First-principles data

- Zr2CoGe (001) surface (space group P2_1/m), 13.7 Å thick film: HSE06 calculated band-gap energy 0.00 eV
- InGa3P2As2 (space group R3m), neutral As on the P site (As_P) (site 3 of 4), 48 atoms/cell: PBE0 calculated widest band gap in the vicinity of the Fermi level 1.680 eV, calculated electronic gap between occupied and empty levels 1.680 eV
- RuRh3Co5 (space group Fmm2): r²SCAN calculated band-gap energy 0.00 eV
- Mo2Re2S5TeSe2 (space group Pm): r2SCAN+D3(BJ) average distance from Te to its 3 nearest neighbors 2.718 Å, average distance from Se to its 3 nearest neighbors 2.547 Å
- Zr2Sn3S5Se5 (space group P3m1), I-for-Se substitution (I_Se) (site 5 of 5), 1 out of 15: MS-B86bl (remark: doubtful: the moment doesn't fit the electron count, so bands are partly filled on this k-mesh) net spin magnetic moment per cell 0.500 Bohr magnetons, largest local magnetic moment (spin contribution) 0.102 Bohr magnetons
- AlInGa3P5 (space group Cm): r²SCAN harmonic mean of the directional hole effective masses 0.252 m_e, E_mix (ref. In2Ga3P5 and Al2Ga3P5, both Imm2) 2.254 meV atom⁻¹
- V3WRu2 (space group Cmmm), (010) surface, 19.1 Å film: optPBE-vdW (remark: doubtful: it includes the strain energy of another functional's geometry) γ_surf 2.92 J/m2
- Ti2Mo3Si4 (space group P2_1/c): HSE06 DOS within ~0.4 eV of EF 0.506 states/eV per atom
- HfPt6Ga (space group P4/mmm), neutral N interstitial (N_i), 32 atoms per supercell, pure elements as reference: PET-MAD-S 1.6 (machine-learned potential) ΔEf 2.23 eV
- ScNi8P2 (001) surface (space group C2/m), 13.4 Å thick film: PBEsol DOS within ~0.2 eV of EF 0.684 states/eV per atom
- Nb2CN (space group Cmc21), neutral N vacancy, 32-atom cell, from the pure elements: PET-MAD-S 1.6 (machine-learned potential) ΔEf 3.68 eV
- Th2S2SeH2 (space group R-3m): rVV10 enthalpy of formation -1.53 eV atom⁻¹